r2SCAN+rVV10 gives the band of the N-C stretch of CH3 bonded to N (mixed with the skeletal bend at Hf bonded to three N and two O; N-C stretch of CH2 bonded to C and N; one mode per cell) at the reacting site after the step O-H* + Hf(NEtMe)4 → O-Hf(NEtMe)3* + HNEtMe on α-cristobalite SiO2(101) surface with 4.9 single silanol groups per nm² (1.6 nm² surface cell) (remark: such values missed their lab check in r2SCAN+rVV10; the product may have lower forms) a harmonic wavenumber of 1149 cm-1.
rev-vdW-DF2 predicts that the band of the Ge-B stretch of BH2 bonded to Ge and Si (mixed with the bend of SiH bonded to B and two Si; one mode per cell) at the reacting site after the step BH3(g) → BH2* + H* (at the two atoms of one dimer (bare Si and bare Ge)) on otherwise hydrogen-saturated 2×1 silicon (001) surface (2.4 nm² surface cell) (remark: the product may have lower forms) has a harmonic wavenumber of 513 cm-1.